DFT results

compound	theory	remark	activation energy from the adsorbed reactant [eV]
reaction Ru(cyclo[C(CH(CH3)2)CHCHC(CH2)CHCH])* → Ru* + cyclo[C(CH(CH3)2)CHCHC(CH2)CHCH]* on Ru(0001)	optB88-vdW//rev-vdW-DF2	the same calculation in rev-vdW-DF2 missed its lab check	0.34
loss of the cyclo-CCHCHCHCH ligand from Mo(cyclo-CCHCHCHCH)(CH2CHCH2)(CO)2* to the Mo(321) surface, leaving Mo(CH2CHCH2)(CO)2*	r2SCAN+rVV10//rev-vdW-DF2	the same calculation in rev-vdW-DF2 missed its lab check; the saddle has no imaginary mode on a rigid slab	0.79